Simulation summary

[transition-state theory on rev-vdW-DF2//r2SCAN+rVV10 (no better than guessing on published processes)] Ru(0001) (clean) vs. a-HfO₂ (6.7 OH nm⁻²), initial uptake of HfCl4 after the inhibitor trimethylamine (100 Pa; a full layer wherever it stays), precursor at 10 Pa (remark: this method missed its lab check on sticking probabilities; first steps on ideal surfaces, not a film's selectivity; one patch of a glass that a learned potential made; the limits are for a further step that takes 1 s or no time; this approach missed its lab check on selectivity; uptake on HfO2 may be too high; uptake on Ru(0001) is rough): lower bound on the uptake rate on Ru(0001) relative to that on HfO₂ at 350 °C, as log10 = -5.2, upper limit of the log10 uptake-rate ratio Ru(0001)/HfO₂ at 350 °C = -3.9